AlGa3P2Sb2 [#35], uniaxial [001] strain of +4.5% | rVV10+SOC | softest optical mode frequency at q = 0 (negative if unstable) 64.54 cm⁻¹
NbZrHfTe6 [#156], ε_biax = -1.6% in the (0001) plane | LDA | DOS within ~0.2 eV of E_F 0.492 states/eV per atom
BiTaLi2O6 [#146], ε_biax = +1% in the (0001) plane | PBEsol | softest optical mode frequency at q = 0 (negative if unstable) 153.6 cm⁻¹ | orientationally averaged electronic relative permittivity ε_r,∞ 6.151 | mean long-wavelength refractive index 2.480 | birefringence n_∥ − n_⊥ relative to the optic axis 0.102
ditin trioxide [#14] | BLYP | calculated E_g^dir 1.482 eV
AgPtAs [F-43m] | PBEsol | ρ_0λ averaged over transport directions 10.42 10⁻¹⁶ Ω m²
CdBi2HfO6 [R3] | TPSSh | calculated E_g^dir 3.978 eV
AlZnPdRh [#99], 12 GPa | r²SCAN | cell volume per atom 12.8 Å³/atom
Sr2ScSbO6 [Fm-3m] | DSH | calculated bandgap energy 7.17 eV
InCuMg [#216] | LDA | bulk modulus 71 GPa
In4PdNi [#123] | SevenNet-0 (machine-learned potential) | softest optical mode frequency at q = 0 (negative if unstable) 60.09 cm⁻¹
Mg5CuY [#123] | PET-OMat-S (machine-learned potential) (remark: without LO-TO splitting) | highest Γ-point phonon frequency 244 cm⁻¹
Hg5Mg3S5Te3 [#156] | WC (remark: doubtful: it includes the strain energy of another functional's geometry) | ΔE_f -0.53 eV per atom